Simulation summary

Q: What does r²SCAN give for the (112̄0) facet of hexagonal LaNbSi₃ in P6₃/mmc (6.2 Å thick)?
A: The surface energy is 1.62 J/m2.

Task: estimate the r²SCAN result for the (100) facet of monoclinic Pd₅Se in C2/m (11.5 Å thick).
Answer: density of states within about 0.2 eV of the Fermi level 0.782 states/eV per atom